Simulation summary

| crystal | space group | case | functional | result |
|---|---|---|---|---|
| AlB2-type ZrB2 | P6/mmm | - | r2SCAN | density of states within about 0.2 eV of the Fermi energy 0.102 states/eV per atom |
| CrTiZrN₃(110) | No. 107 | 8.7 Å thick film | HSE06 | density of states within about 0.2 eV of the Fermi energy 0.130 states/eV per atom; degree of spin polarisation around EF -37.44 %; maximum site-projected spin moment 3.151 μ_B |
| Mg₄Ir₂GeSi | No. 187 | - | HSE06 | density of states within about 0.2 eV of the Fermi energy 0.207 states/eV per atom |
| Nb₂TiC₃(010) | No. 12 | 9.3 Å thick film | WC | density of states within about 0.2 eV of the Fermi energy 0.432 states/eV per atom |
| Rh₂CoAl₃(101) | No. 123 | 11.1 Å thick film | LDA | density of states within about 0.2 eV of the Fermi energy 0.360 states/eV per atom; maximum site-projected spin moment 0.001 μ_B |
| Mg₂FeGa₃(10-10) | No. 194 | 13.5 Å thick film | HSE06 | density of states within about 0.2 eV of the Fermi energy 0.207 states/eV per atom; maximum site-projected spin moment 2.873 μ_B |
| AgZnTe₂(110) | No. 122 | 8.8 Å thick film | vdW-DF2 | density of states within about 0.2 eV of the Fermi energy 0.704 states/eV per atom |
| hcp Al | P63/mmc | - | HSE06 | density of states within about 0.2 eV of the Fermi energy 0.366 states/eV per atom; Fermi-surface average of vF 16.55 10⁵ m/s |
| Hf₅Ru₄In(110) | No. 123 | 6.7 Å thick film | PBEsol | density of states within about 0.2 eV of the Fermi energy 0.835 states/eV per atom |
| Ba2SnGe | Amm2 | (010) surface, 7.7 Å film | r²SCAN+rVV10 | density of states within about 0.2 eV of the Fermi energy 0.911 states/eV per atom |
| Ag2H2F5 | Immm | (100) surface, 3.5 Å film | PBEsol | density of states within about 0.2 eV of the Fermi energy 0.357 states/eV per atom |
| Zn₂Ga₂Al₃(100) | No. 12 | 22.8 Å thick film | HSE03 | density of states within about 0.2 eV of the Fermi energy 0.331 states/eV per atom |
| HfAg | - | (001) film, about 13 Å thick, with Zr for the outermost Hf | OFR2 | density of states within about 0.2 eV of the Fermi energy 1.005 states/eV per atom |
| IrNiSi(110) | No. 216 | 15.4 Å thick film | v2-sregTM | density of states within about 0.2 eV of the Fermi energy 0.530 states/eV per atom |
| PdCu₂Sn₄(10-11) | No. 166 | 7.3 Å thick film | rMS-RPBEl | density of states within about 0.2 eV of the Fermi energy 0.399 states/eV per atom |
| Hf2N | P-3m1 | (10-10) surface, 16.7 Å film | r2SCAN | density of states within about 0.2 eV of the Fermi energy 0.807 states/eV per atom |